Simulation summary

LDA gives tetragonal (P42/nmc) HfO2 with Sc on 6.25% of the cation sites and P on 6.25% of the cation sites (stress-free, one quasi-random Hf28Sc2P2O64 cell) (remark: the same calculation in r2SCAN+rVV10 missed its lab check; the tetragonal cell is distorted, and is tetragonal only on average) an energy relative to the polar o-phase (Pca2_1) of -80.1 meV per formula unit.